Computed values

LiRuO3 (space group R3c, no. 161)
functional: r2SCAN+rVV10
V/N: 9.5 Å3/atom

MnSnF4 (space group Fdd2, no. 43)
functional: r2SCAN+U+rVV10
V/N: 14.0 Å3/atom

Mn2Fe3ZnGe2 (space group R3m, no. 160)
functional: DFT (PBE)
V/N: 12.3 Å3/atom

Mn2BeGa (space group Fm-3m, no. 225)
functional: r2SCAN meta-GGA
V/N: 12.6 Å3/atom

GdO(OH) (space group Pca21)
functional: r2SCAN meta-GGA
V/N: 11.3 Å3/atom

CsAcI4 (space group P2/c)
functional: DFT (PBE)
V/N: 61.4 Å3/atom

Eu2IBrF2 (space group P4mm, no. 99)
functional: r2SCAN+rVV10
V/N: 23.2 Å3/atom

NaMn2O4 (space group C2/m, no. 12)
functional: DFT (PBE)
V/N: 11.4 Å3/atom